Simulation summary

r²SCAN predicts that Zr3OsCu (space group Cmcm) has a plasma frequency of 3.19 eV, a rms Fermi velocity of 2.99 ×10⁵ m/s, a resistivity times mean free path of 15.5 ×10⁻¹⁶ Ω m², a lowest plasma frequency of 2.60 eV, a highest plasma frequency of 3.86 eV and a resistivity times mean free path along best axis of 10.9 ×10⁻¹⁶ Ω m². r²SCAN predicts that NdZn5 (space group P6/mmm, No. 191) has a plasma frequency of 4.54 eV, a rms Fermi velocity of 6.45 ×10⁵ m/s, a resistivity times mean free path of 16.3 ×10⁻¹⁶ Ω m², a lowest plasma frequency of 4.25 eV, a highest plasma frequency of 5.06 eV and a resistivity times mean free path along best axis of 13.9 ×10⁻¹⁶ Ω m². r²SCAN predicts that Sc4CoRh2Au (space group R-3m, No. 166) has a plasma frequency of 2.98 eV, a rms Fermi velocity of 3.28 ×10⁵ m/s, a resistivity times mean free path of 19.6 ×10⁻¹⁶ Ω m², a lowest plasma frequency of 2.60 eV, a highest plasma frequency of 3.15 eV and a resistivity times mean free path along best axis of 17.5 ×10⁻¹⁶ Ω m². r²SCAN predicts that CaSc3Pd4 (space group R-3m) has a plasma frequency of 5.32 eV, a rms Fermi velocity of 6.09 ×10⁵ m/s, a resistivity times mean free path of 11.0 ×10⁻¹⁶ Ω m², a lowest plasma frequency of 4.97 eV, a highest plasma frequency of 5.49 eV and a resistivity times mean free path along best axis of 10.4 ×10⁻¹⁶ Ω m². r²SCAN+rVV10 gives Sr3Sn2N2 (space group P21/m, No. 11) a plasma frequency of 2.59 eV, a rms Fermi velocity of 5.61 ×10⁵ m/s, a resistivity times mean free path of 42.1 ×10⁻¹⁶ Ω m², a lowest plasma frequency of 0.46 eV, a highest plasma frequency of 4.40 eV and a resistivity times mean free path along best axis of 14.6 ×10⁻¹⁶ Ω m². r²SCAN predicts that SrCu3Al2 (space group Cmcm, No. 63) has a plasma frequency of 3.77 eV, a rms Fermi velocity of 4.85 ×10⁵ m/s, a resistivity times mean free path of 18.5 ×10⁻¹⁶ Ω m², a lowest plasma frequency of 3.42 eV, a highest plasma frequency of 4.05 eV and a resistivity times mean free path along best axis of 16.2 ×10⁻¹⁶ Ω m². r²SCAN predicts that Ba3Ga2Si3 (space group Cmcm) has a plasma frequency of 2.39 eV, a rms Fermi velocity of 3.57 ×10⁵ m/s, a resistivity times mean free path of 33.1 ×10⁻¹⁶ Ω m², a lowest plasma frequency of 1.88 eV, a highest plasma frequency of 3.05 eV and a resistivity times mean free path along best axis of 21.0 ×10⁻¹⁶ Ω m². r²SCAN gives NiPd3Se4 (space group P42/m, No. 84) a plasma frequency of 0.38 eV, a rms Fermi velocity of 1.80 ×10⁵ m/s, a resistivity times mean free path of 708 ×10⁻¹⁶ Ω m², a lowest plasma frequency of 0.32 eV, a highest plasma frequency of 0.41 eV and a resistivity times mean free path along best axis of 660 ×10⁻¹⁶ Ω m². r²SCAN+rVV10 predicts that FrKSb3 (space group Fmmm, No. 69) has a plasma frequency of 0.32 eV, a rms Fermi velocity of 2.49 ×10⁵ m/s, a lowest plasma frequency of 0.16 eV, a highest plasma frequency of 0.49 eV and a resistivity times mean free path along best axis of 604 ×10⁻¹⁶ Ω m². r²SCAN predicts that K3Tl3RuO8 (space group C2/m, No. 12) has a plasma frequency of 1.53 eV, a rms Fermi velocity of 3.76 ×10⁵ m/s, a resistivity times mean free path of 80.4 ×10⁻¹⁶ Ω m², a lowest plasma frequency of 0.01 eV, a highest plasma frequency of 2.26 eV and a resistivity times mean free path along best axis of 37.1 ×10⁻¹⁶ Ω m². r²SCAN gives Hf2Ti4In3 (space group C2/m, No. 12) a plasma frequency of 1.68 eV, a rms Fermi velocity of 2.19 ×10⁵ m/s, a resistivity times mean free path of 42.4 ×10⁻¹⁶ Ω m², a lowest plasma frequency of 1.35 eV, a highest plasma frequency of 2.02 eV and a resistivity times mean free path along best axis of 33.0 ×10⁻¹⁶ Ω m². r²SCAN+rVV10 gives Sr2LaZn2As4 (space group C2/m, No. 12) a plasma frequency of 2.37 eV, a rms Fermi velocity of 4.40 ×10⁵ m/s, a resistivity times mean free path of 45.1 ×10⁻¹⁶ Ω m², a lowest plasma frequency of 0.27 eV, a highest plasma frequency of 3.53 eV and a resistivity times mean free path along best axis of 23.8 ×10⁻¹⁶ Ω m². r²SCAN predicts that Dy2Co12P7 (space group P-6, No. 174) has a plasma frequency of 1.42 eV, a rms Fermi velocity of 1.67 ×10⁵ m/s, a resistivity times mean free path of 47.3 ×10⁻¹⁶ Ω m², a lowest plasma frequency of 1.37 eV, a highest plasma frequency of 1.50 eV and a resistivity times mean free path along best axis of 40.4 ×10⁻¹⁶ Ω m². r²SCAN predicts that MgNiRh (space group Imma, No. 74) has a plasma frequency of 4.59 eV, a rms Fermi velocity of 4.19 ×10⁵ m/s, a resistivity times mean free path of 10.7 ×10⁻¹⁶ Ω m², a lowest plasma frequency of 4.04 eV, a highest plasma frequency of 5.22 eV and a resistivity times mean free path along best axis of 9.29 ×10⁻¹⁶ Ω m². r²SCAN predicts that Sr2Pd12Ge7 (space group P-6) has a plasma frequency of 2.65 eV, a rms Fermi velocity of 3.02 ×10⁵ m/s, a resistivity times mean free path of 24.1 ×10⁻¹⁶ Ω m², a lowest plasma frequency of 2.35 eV, a highest plasma frequency of 3.16 eV and a resistivity times mean free path along best axis of 17.9 ×10⁻¹⁶ Ω m². r²SCAN predicts that Sc3AlO (space group P63/mmc, No. 194) has a plasma frequency of 2.59 eV, a rms Fermi velocity of 2.77 ×10⁵ m/s, a resistivity times mean free path of 21.9 ×10⁻¹⁶ Ω m², a lowest plasma frequency of 2.47 eV, a highest plasma frequency of 2.81 eV and a resistivity times mean free path along best axis of 18.1 ×10⁻¹⁶ Ω m². r²SCAN gives ScPdCuGa (space group F-43m, No. 216) a plasma frequency of 5.13 eV, a rms Fermi velocity of 5.63 ×10⁵ m/s and a resistivity times mean free path of 11.0 ×10⁻¹⁶ Ω m². r²SCAN gives BaGe (space group I41/amd, No. 141) a plasma frequency of 2.46 eV, a rms Fermi velocity of 6.02 ×10⁵ m/s, a resistivity times mean free path of 50.4 ×10⁻¹⁶ Ω m², a lowest plasma frequency of 0.59 eV, a highest plasma frequency of 2.98 eV and a resistivity times mean free path along best axis of 34.4 ×10⁻¹⁶ Ω m². r²SCAN predicts that Zr3CN2 (space group P-3m1, No. 164) has a plasma frequency of 7.09 eV, a rms Fermi velocity of 9.02 ×10⁵ m/s, a resistivity times mean free path of 9.15 ×10⁻¹⁶ Ω m², a lowest plasma frequency of 6.98 eV, a highest plasma frequency of 7.15 eV and a resistivity times mean free path along best axis of 9.07 ×10⁻¹⁶ Ω m². r²SCAN predicts that Ag13In2 (space group P-1, No. 2) has a plasma frequency of 7.02 eV, a rms Fermi velocity of 11.4 ×10⁵ m/s, a resistivity times mean free path of 11.9 ×10⁻¹⁶ Ω m², a lowest plasma frequency of 6.76 eV, a highest plasma frequency of 7.39 eV and a resistivity times mean free path along best axis of 10.7 ×10⁻¹⁶ Ω m². r²SCAN gives Nb12In3Sb (space group Pmmm, No. 47) a plasma frequency of 2.97 eV, a rms Fermi velocity of 2.06 ×10⁵ m/s, a resistivity times mean free path of 12.8 ×10⁻¹⁶ Ω m², a lowest plasma frequency of 2.93 eV, a highest plasma frequency of 3.02 eV and a resistivity times mean free path along best axis of 12.5 ×10⁻¹⁶ Ω m². r²SCAN gives Mo2GeC (space group P63/mmc, No. 194) a plasma frequency of 5.23 eV, a rms Fermi velocity of 5.20 ×10⁵ m/s, a resistivity times mean free path of 9.82 ×10⁻¹⁶ Ω m², a lowest plasma frequency of 5.12 eV, a highest plasma frequency of 5.29 eV and a resistivity times mean free path along best axis of 9.20 ×10⁻¹⁶ Ω m². r²SCAN+rVV10 predicts that Y6InGe2Se3 (space group C2/m) has a plasma frequency of 2.04 eV, a rms Fermi velocity of 3.40 ×10⁵ m/s, a resistivity times mean free path of 44.1 ×10⁻¹⁶ Ω m², a lowest plasma frequency of 1.57 eV, a highest plasma frequency of 2.24 eV and a resistivity times mean free path along best axis of 36.2 ×10⁻¹⁶ Ω m². r²SCAN gives RhSb (space group P63/mmc, No. 194) a plasma frequency of 6.33 eV, a rms Fermi velocity of 8.29 ×10⁵ m/s, a resistivity times mean free path of 10.3 ×10⁻¹⁶ Ω m², a lowest plasma frequency of 5.31 eV, a highest plasma frequency of 6.79 eV and a resistivity times mean free path along best axis of 8.96 ×10⁻¹⁶ Ω m². r²SCAN+rVV10 gives Ba4Sb2N (space group I4/mmm, No. 139) a plasma frequency of 2.29 eV, a rms Fermi velocity of 4.08 ×10⁵ m/s, a resistivity times mean free path of 45.2 ×10⁻¹⁶ Ω m², a lowest plasma frequency of 0.69 eV, a highest plasma frequency of 2.76 eV and a resistivity times mean free path along best axis of 32.1 ×10⁻¹⁶ Ω m². r²SCAN gives BaMg2Zn6 (space group Immm, No. 71) a plasma frequency of 4.95 eV, a rms Fermi velocity of 6.95 ×10⁵ m/s, a resistivity times mean free path of 15.3 ×10⁻¹⁶ Ω m², a lowest plasma frequency of 4.19 eV, a highest plasma frequency of 5.62 eV and a resistivity times mean free path along best axis of 12.8 ×10⁻¹⁶ Ω m². r²SCAN gives CrP4 (space group C2/m, No. 12) a plasma frequency of 2.79 eV, a rms Fermi velocity of 4.43 ×10⁵ m/s, a resistivity times mean free path of 30.8 ×10⁻¹⁶ Ω m², a lowest plasma frequency of 1.45 eV, a highest plasma frequency of 3.52 eV and a resistivity times mean free path along best axis of 20.9 ×10⁻¹⁶ Ω m². r²SCAN gives La2ScPt4Ga3 (space group P-4m2, No. 115) a plasma frequency of 3.36 eV, a rms Fermi velocity of 3.64 ×10⁵ m/s, a resistivity times mean free path of 17.4 ×10⁻¹⁶ Ω m², a lowest plasma frequency of 2.15 eV, a highest plasma frequency of 3.83 eV and a resistivity times mean free path along best axis of 13.2 ×10⁻¹⁶ Ω m². r²SCAN+U gives SrAg3Co4O12 (space group Im-3) a plasma frequency of 2.87 eV, a rms Fermi velocity of 5.22 ×10⁵ m/s, a resistivity times mean free path of 31.9 ×10⁻¹⁶ Ω m² and a spin polarisation of current of 100 %. r²SCAN predicts that Ca3Zn2 (space group P42/mnm) has a plasma frequency of 2.33 eV, a rms Fermi velocity of 3.30 ×10⁵ m/s, a resistivity times mean free path of 33.0 ×10⁻¹⁶ Ω m², a lowest plasma frequency of 2.06 eV, a highest plasma frequency of 2.79 eV and a resistivity times mean free path along best axis of 23.4 ×10⁻¹⁶ Ω m². r²SCAN gives Y2CuZn7 (space group P-4m2) a plasma frequency of 5.98 eV, a rms Fermi velocity of 6.74 ×10⁵ m/s, a resistivity times mean free path of 9.75 ×10⁻¹⁶ Ω m², a lowest plasma frequency of 5.40 eV, a highest plasma frequency of 6.25 eV and a resistivity times mean free path along best axis of 8.60 ×10⁻¹⁶ Ω m². r²SCAN gives Ba2Ga3Si (space group P-6m2, No. 187) a plasma frequency of 3.12 eV, a rms Fermi velocity of 4.49 ×10⁵ m/s, a resistivity times mean free path of 23.8 ×10⁻¹⁶ Ω m², a lowest plasma frequency of 1.17 eV, a highest plasma frequency of 3.73 eV and a resistivity times mean free path along best axis of 16.8 ×10⁻¹⁶ Ω m².